Computed values

We ran r2SCAN meta-GGA on the O<sub>i</sub>–Cl<sub>C</sub> complex in 4H-SiC (4H, q = +1, Cs symmetry) (remark: the structure may be metastable in r2SCAN; may depend on the cell's size and k-points) and found that its mean distance from O to 2 Si neighbours (for the defect's O) is 1.643 Å and its net spin moment is 0 μB.